Simulation summary

* hcp Ar: r2SCAN + spin-orbit coupling hole-band spin splitting 0.00 meV, valence-band spin-splitting coefficient α 0.00 eV Å, spin splitting ΔCB 0.00 meV, spin-splitting coefficient α for conduction electrons 0.00 eV Å
* BaCaLaBiO6 in P4_2/nnm: r2SCAN + spin-orbit coupling hole-band spin splitting 0.00 meV, valence-band spin-splitting coefficient α 0.00 eV Å, spin splitting ΔCB 0.00 meV, spin-splitting coefficient α for conduction electrons 0.00 eV Å
* double perovskite Sr2MgMoO6 in I4/m: r2SCAN + spin-orbit coupling hole-band spin splitting 0.00 meV, valence-band spin-splitting coefficient α 0.00 eV Å, spin splitting ΔCB 0.00 meV, spin-splitting coefficient α for conduction electrons 0.00 eV Å
* C22H14N8O14 in P-1: r2SCAN + spin-orbit coupling hole-band spin splitting 0.00 meV, valence-band spin-splitting coefficient α 0.00 eV Å, spin splitting ΔCB 0.00 meV, spin-splitting coefficient α for conduction electrons 0.00 eV Å
* LiCaMgSiN3 in C2/m: r2SCAN + spin-orbit coupling hole-band spin splitting 0.00 meV, valence-band spin-splitting coefficient α 0.00 eV Å, spin splitting ΔCB 0.00 meV, spin-splitting coefficient α for conduction electrons 0.00 eV Å
* SeF in P1: r2SCAN + spin-orbit coupling hole-band spin splitting 160 meV, spin splitting ΔCB 13 meV, spin-splitting coefficient α for conduction electrons 0.21 eV Å
* NaLaSe4 in P4/nbm: r2SCAN + spin-orbit coupling hole-band spin splitting 0.00 meV, valence-band spin-splitting coefficient α 0.00 eV Å, spin splitting ΔCB 0.00 meV, spin-splitting coefficient α for conduction electrons 0.00 eV Å
* Cs3ScTa2O8 in P-3m1: r2SCAN + spin-orbit coupling hole-band spin splitting 0.00 meV, valence-band spin-splitting coefficient α 0.00 eV Å, spin splitting ΔCB 0.00 meV, spin-splitting coefficient α for conduction electrons 0.00 eV Å